| crystal | space group | case | theory | F p-projected share of the highest occupied states of the isolated monolayer [%] | monolayer VBM H(s) fraction [%] | relative B-s weight at the conduction band edge of the isolated layer [%] | B p-projected share of the lowest unoccupied states of the isolated monolayer [%] | relative Be-s weight at the conduction band edge of the isolated layer [%] | Be p-projected share of the lowest unoccupied states of the isolated monolayer [%] |
|---|---|---|---|---|---|---|---|---|---|
| Be$_{2}$(BH$_{4}$)F$_{3}$ | No. 4 | orbitals: B Be F H | r2SCAN+rVV10 | 1 | 45 | 10 | 3 | 45 | 10 |